Simulation summary

harmonic transition-state theory on RPBE//rev-vdW-DF2 run on BHN(C(CH3)(NCH3))(CH3)* + H* formation from BH2N(C(CH3)(NCH3))(CH3)* on a (111)-oriented Rh surface finished: lg(k_fwd/s⁻¹) at 200 °C = 12.1, lg(k_fwd/s⁻¹) at 300 °C = 12.2, lg(k_fwd/s⁻¹) at 400 °C = 12.3, common logarithm of the rate constant of the back reaction in s⁻¹ per site, at 300 °C and unit coverages = 13.1, log10 of the probability of reaction per surface impingement from the gas at 300 °C = 0.0
optB88-vdW//rev-vdW-DF2 run on CH3CH2CH2CH2 adsorbed on Sc/Si-terminated ScSi(010) (axes c < a < b) (remark: the same calculation in rev-vdW-DF2 missed its lab check) finished: formation energy ΔEf with respect to gaseous CH4 and H2 = 1.69 eV
binary-encounter-Bethe (BEB) theory on Hartree-Fock orbitals with an ωB97M-V threshold run on gaseous VOF, name: fluorooxovanadium (remark: not checked against measurements; Hartree-Fock's electronic state may differ from DFT's) finished: total ionisation cross section σ_ion for 10 eV electrons = 0.0423 Å², total ionisation cross section σ_ion for 12 eV electrons = 0.235 Å², total ionisation cross section σ_ion for 15 eV electrons = 0.674 Å², total ionisation cross section σ_ion for 20 eV electrons = 1.79 Å², total ionisation cross section σ_ion for 30 eV electrons = 3.51 Å², total ionisation cross section σ_ion for 50 eV electrons = 5.15 Å²
one-shot HSE06 on r²SCAN+rVV10 orbitals and geometries run on freestanding ZrO2 membrane with (011) faces and 8 cation layers, derived from the monoclinic P21/c polymorph, surface oxygen replaced by chlorine (2 Cl per O), 1 O exchanged per side per 38 Å² (remark: not checked against measurements) finished: surface energy per unit area (mean of both faces, relative to the crystal and free HCl and H2O at 0 K) = 0.39 J/m2, energy with respect to the bulk monoclinic (P21/c) phase and isolated HCl and H2O molecules at 0 K = 114.0 meV per cation, reaction energy relative to the bare film per O replaced by 2 Cl, consuming HCl and releasing H2O (negative if favorable) = -2.607 eV, Δ(E_vac − E_VBM) relative to the bare film (bulk VBM, mean of the two faces) = 2.45 eV
RPBE run on Cl occupying Mo sites at the coincidence-lattice interface of tetragonal MoSi2(110) against N-terminated TiN(111), areal solute density 1/0.71 nm⁻², commensurate 4:9 surface cells, θ = 0.1°, ε(TiN) = 0.9%, 0.6% (remark: not checked against measurements; an idealized interface, with no sites tried inside the TiN; the solute relaxes over 1 Å off that site) finished: minimum segregation energy over all sites, relative to a substitutional site in bulk MoSi2 (negative if bound) = -4.55 eV
DFT-r2SCAN run on zinc oxide (ZnO), oxygen divacancy (VO–VO), q = +2 (remark: the vacancy's electrons may be shared out unevenly) finished: q_Bader(Zn) for one atom 3.0 Å from the defect center = 1.22 e, q_Bader(Zn) for one atom 3.4 Å from the defect center = 1.08 e, avg. Bader charge (2 O sites, 3.5 Å from defect center) = -1.26 e, q_Bader(Zn) for one atom 3.9 Å from the defect center = 1.21 e, avg. Bader charge (3 O sites, 4.2 Å from defect center) = -1.26 e
r²SCAN+rVV10 run on bare Si(100), with buckled dimers (p(2×2)), band of the symmetric C-H stretch of CH2 bonded to C and N (the higher in wavenumber of 2 such; one mode per cell) at the reacting site after the step Hf(NEtMe)4 → Hf(NEtMe)3* + NEtMe*, 1.2 nm² cell (remark: not checked against measurements; this method's intensities are noisy on Si and Ge, and weak ones by twofold or more; the product may have lower forms) finished: integrated IR absorption intensity per cell, polarised along the surface normal = 0.3 km/mol
r²SCAN+rVV10 run on a-GeS2, reaction Ge-S + HF → Ge-F + H-S of one molecule with one Ge-S bond, avg. over 3 typical bond sites (remark: barely checked against measurements; a learned potential made the glass; probably about 0.2 eV too low, to judge by coupled cluster on molecules) finished: TS energy (relative to the isolated molecule and bare glass) = 0.94 eV, barrier height from the molecule's lowest-energy configuration adjacent to the bond = 1.06 eV
HSE06 on r²SCAN geometries run on non-crystalline In–Ga–Zn oxide with [In]:[Ga]:[Zn] = 2:2:1, O atom (bonded to 1 In and 2 Ga at 1.82 to 2.34 Å), undefected host, quenched structure no. 7 (remark: such values missed their lab check; a learned potential made the glass) finished: oxygen-17 quadrupolar coupling C_Q = -4.91 MHz
r²SCAN+rVV10 run on α-Al2O3 (0001), hydroxylated to 15.3 bridging OH per nm², with 5.8 HCl adsorbed per nm², 1.37 nm^2 surface supercell finished: HOMO level of the slab's upper half relative to vacuum = -8.52 eV, conduction band minimum of the slab's upper half relative to vacuum = -2.03 eV
transition-state theory on r²SCAN+rVV10 run on a-Si3N4 with 4.3 NH2/nm² and 4.3 NH/nm², reaction C6H4N3* + H2 → benzotriazole + H* at a full inhibitor layer of benzotriazole (bound by benzotriazole + NH2* → C6H4N3* + NH3; 3.4 per nm²), supercell area 1.16 nm², p_gas = 10 Pa (remark: this method missed its lab check on layers' densities and losses; its edge-sharing tetrahedra may be unusually reactive; one patch of a glass that a learned potential made; the loss may only thin the layer; the slab has a lower form) finished: lg(r_net / s⁻¹) per site, competing pathways excluded, T = 150 °C = -25.1, lg(r_net / s⁻¹) per site, competing pathways excluded, T = 250 °C = -19.9, lg(r_net / s⁻¹) per site, competing pathways excluded, T = 350 °C = -16.3, lg(r_net / s⁻¹) per site, competing pathways excluded, T = 450 °C = -13.8
DFT-r2SCAN run on Al substituting for Co at the Σ5 (310)[001] symmetric tilt grain boundary in fluorite CoSi2, areal solute density 1/0.89 nm⁻² (remark: not checked against measurements) finished: minimum segregation energy over all sites, relative to a substitutional site in bulk CoSi2 (negative if bound) = -2.25 eV
transition-state theory on HSE06-D3(BJ)//r²SCAN+rVV10 run on amorphous SiO2 with 4.1 OH/nm², tricarbonyl(1,3-cyclohexadiene)ruthenium adsorbed on a full inhibitor layer of bis(dimethylamino)dimethylsilane (bound by SiMe2(NMe2)2 + H* → SiC4H12N* + C2H7N; 2.1 per nm²), supercell area 1.45 nm², p_gas = 10 Pa (remark: not checked against measurements; one patch of a glass that a learned potential made; the slab has a lower form; with estimated vibrations) finished: log10 of the equilibrium site occupancy (fraction of sites) by the intact molecule at 250 °C, neglecting reactions = -7.4
r²SCAN-D4//ωB97X-D3(BJ) run on gas-phase dissociative ionization e⁻ + MoCp2(NH2) → MoCp2 + NH2⁺ + 2 e⁻ (remark: not checked against measurements) finished: thermochemical threshold at 0 K = 13.38 eV
r²SCAN+rVV10//rev-vdW-DF2 run on reaction Ti(CH3)2(Cp)* → Ti(CH3)2* + (Cp)* on Si-terminated C49-TiSi2(021) (axes a < c < b) (remark: this method puts whole depositions too far uphill; a bond is so stretched that an adsorbate may be little more than its pieces) finished: reaction energy for separately adsorbed reactants and products = 0.44 eV
RPBE//rev-vdW-DF2 run on H adatom on Mo(110) precovered with 2.9 (CH3)3CN per nm², cell cross-section 1.75 nm^2 (remark: the same calculation in rev-vdW-DF2 missed its lab check on clean surfaces; the clean surface's cell may differ in width) finished: coverage-induced change in adsorption energy from the clean surface (positive if weaker) = -0.02 eV